Simulation summary

HISS gives a B interstitial defect (B_i) in 4H-SiC in P6_3mc, #186 (spin magnetic moments of 1 and 0 μB in charge states +2 and +1, respectively) (remark: other motions may carry the capture; such barriers missed their lab check, and real ones can be far lower) an electron capture barrier from Marcus theory (initial charge state +2) of 0.64 eV.

DD-r2SCAN predicts that Y at the Al position adjacent to an Al monovacancy (YAl–VAl) in AlN (spin magnetic moments of 3 and 2 μB in charge states 0 and -1, respectively) (remark: the spin is unsure; such barriers missed their lab check, and real ones can be far lower) has a Marcus barrier height for hole trapping at the defect with charge -1 of 1.08 eV.

DD-r2SCAN gives a Ga monovacancy adjacent to a H interstitial defect (V_Ga–H_i) in GaN (spin magnetic moments of 1 and 2 μB in charge states +1 and 0, respectively) (remark: the spin is unsure; may be a broken-symmetry spin state; other motions may carry the capture; such barriers missed their lab check, and real ones can be far lower) an electron capture barrier from Marcus theory (initial charge state +1) of 1.85 eV.

HISS gives a substitutional Pt dopant adjacent to a Na interstitial defect (Pt_Si–Na_i) in Si (spin magnetic moments of 0 and 1 μB in charge states +1 and 0, respectively) (remark: the spin is unsure; the carrier changes its orbital on the way; such barriers missed their lab check, and real ones can be far lower) an electron capture barrier from Marcus theory (initial charge state +1) of 0.51 eV.

r2SCAN meta-GGA predicts that P at the Si position adjacent to an O monovacancy (PSi–VO) in quartz (SiO2) in P3_221, #154 (spin state with total moment 0 μB for defect charge +3 and 1 μB for defect charge +2, metastable form of the defect at charge +2) (remark: it has rearranged away from the named sites; the pair isn't bound at some charges; an unsure charge correction; other motions may carry the capture; the carrier changes its orbital on the way; such barriers missed their lab check, and real ones can be far lower) has an electron capture barrier from Marcus theory (initial charge state +3) of 0.61 eV.

HISS predicts that Cr on Al's site in α-Al2O3 in R-3c (net spin 3 μB at charge 0 and 4 μB at charge -1) (remark: the carrier changes its orbital on the way; such barriers missed their lab check, and real ones can be far lower) has an electron capture barrier from Marcus theory (initial charge state 0) of 0.27 eV.

HSE06 hybrid DFT predicts that Br at the O position (BrO) in monoclinic HfO2 in P2_1/c, #14 (on O bonded to 3 Hf at 2.08 Å on average, magnetization 0 μB per cell at charge +5 and 1 μB per cell at charge +4) (remark: it has rearranged away from the named sites; one charge is never the lowest (negative U); an unsure charge correction; the host also self-traps holes; from an extrapolated curve; such barriers missed their lab check, and real ones can be far lower) has a Marcus barrier height for hole trapping at the defect with charge +4 of 0.36 eV.

r2SCAN meta-GGA gives Au at the In position (AuIn) in InP (spin magnetic moments of 2 and 1 μB in charge states 0 and -1, respectively) (remark: the spin is unsure; such barriers missed their lab check, and real ones can be far lower) an electron capture barrier from Marcus theory (initial charge state 0) of 0.73 eV and a Marcus barrier height for hole trapping at the defect with charge -1 of 0.15 eV.

HSE06 hybrid DFT predicts that Pt on Ga's site in beta-Ga2O3 in C2/m (on the Ga site with 6 O neighbours at a mean 2.00 Å, net spin 0 μB at charge +1 and 1 μB at charge 0) (remark: the host also self-traps holes; from an extrapolated curve; such barriers missed their lab check, and real ones can be far lower) has a Marcus barrier height for hole trapping at the defect with charge 0 of 0.66 eV.

r2SCAN meta-GGA gives Ag at the Si position (AgSi) in β-Si3N4 (spin magnetic moments of 2 and 1 μB in charge states -1 and -2, respectively) (remark: such barriers missed their lab check, and real ones can be far lower) a Marcus barrier height for hole trapping at the defect with charge -2 of 0.47 eV.

DD-r2SCAN predicts that a Tc dopant on a Ga site in indium gallium zinc oxide InGaZnO4 in P2/m (no cation disorder, net spin moment per supercell 2 μB in charge state +2 and 3 μB in charge state +1) (remark: such barriers missed their lab check, and real ones can be far lower) has an electron capture barrier from Marcus theory (initial charge state +2) of 0.01 eV, a ΔEb for hole capture, q = +1 (classical, from potential energy curves along the configuration coordinate) of 0.22 eV and a Marcus barrier height for hole trapping at the defect with charge +1 of 0.17 eV.

DD-r2SCAN gives Mo on In's site in bixbyite In2O3 in Ia-3 (on the In site with 6 O neighbours at a mean 2.19 Å, net spin 1 μB at charge +2 and 2 μB at charge +1, in a metastable form at charge +2) (remark: the host also self-traps holes; such barriers missed their lab check, and real ones can be far lower) a Marcus barrier height for hole trapping at the defect with charge +1 of 0.61 eV.

DD-r2SCAN predicts that Li on Zr's site in monoclinic ZrO2 in P21/c (net spin 0 μB at charge -1 and 1 μB at charge -2) (remark: one charge is never the lowest (negative U); one vibration describes it poorly; the host also self-traps holes; from an extrapolated curve; such barriers missed their lab check, and real ones can be far lower) has a Marcus barrier height for hole trapping at the defect with charge -2 of 0.13 eV.

HSE06 hybrid DFT gives Pt at the Ga position (PtGa) in GaAs (spin magnetic moments of 0 and 1 μB in charge states -1 and -2, respectively) (remark: the spin is unsure; a lower electronic state was found; other motions may carry the capture; the carrier changes its orbital on the way; such barriers missed their lab check, and real ones can be far lower) a Marcus barrier height for hole trapping at the defect with charge -2 of 1.08 eV.

HISS predicts that a Si monovacancy (VSi) in zircon-type HfSiO4 (spin magnetic moments of 2 and 1 μB in charge states 0 and -1, respectively) (remark: the same atoms are lower as another defect; such barriers missed their lab check, and real ones can be far lower) has an electron capture barrier from Marcus theory (initial charge state 0) of 2.09 eV and a Marcus barrier height for hole trapping at the defect with charge -1 of 0.21 eV.

HSE06 hybrid DFT predicts that a Ti interstitial defect (Ti_i) in Ge (spin magnetic moments of 2 and 3 μB in charge states +2 and +1, respectively) (remark: such barriers missed their lab check, and real ones can be far lower) has an electron capture barrier from Marcus theory (initial charge state +2) of 1.61 eV and a Marcus barrier height for hole trapping at the defect with charge +1 of 0.03 eV.